Formula  Space group  System  Functional  Bulk modulus B [GPa]  expt.
CsCl-type caesium iodide  -  at 0.5 GPa  DFT (LDA)  19  CsI (Pm-3m) at ambient pressure: bulk modulus = 12.6 GPa
AsAu2Ca2P  C2/m, No. 12  -  PET-OMat-S+D3(BJ) (machine-learned potential)  74  -
Mg4Au3Ga  P4/mmm  -  SevenNet-l3i5 (machine-learned potential)  70  -
Pt-Ag-Au compound Pt2AgAu  P2/m, No. 10  -  EAM (force field)  209  -